Within GGA-PBEsol, ordered In0.8Al0.2N [C2/m, #12] (remark: without LO-TO splitting) is found to have a highest zone-center phonon frequency of 581 cm⁻¹.
Within PET-OMat-S (machine-learned potential), a substitutional Pb impurity at the Al site (PbAl) in Al2YLaO6 [R32, #155] (1 of 8 replaced) is found to have a substitution energy of 8.38 eV.